O vacancy with 2 added H near the a-SiO2/a-InGaZnO4 interface (model 2), 0.4 Å into the amorphous SiO2 from interface 1
functional: DFT (r2SCAN)
remark: one site in one model; the passivant doesn't stay bonded at the defect; includes a wider rearrangement of the stack; an unsure charge correction; its depth differs with its charge; the same calculation in HSE06 missed its lab check
E(+4/+2) − EV, with EV of amorphous InGaZnO4: 0.74 eV